Calculated properties

## SrInO3 [Pm-3m]
GGA-PBEsol results
volume: 14 Å3/atom

## Ti3Al2 [R-3m, rhombohedral]
r²SCAN results
formation energy from the elements: -0.4 eV/atom

## CaCuAl [P-62m, hexagonal]
HSE results
calculated VBM–CBM gap: 0.0 eV

## TiMo4Al3 [I4/mmm, tetragonal], using the TiCu4Al3 cell parameters
PET-OMat-S (machine-learned potential) results
lowest zone-center optical phonon frequency (negative if imaginary): 72.61 cm⁻¹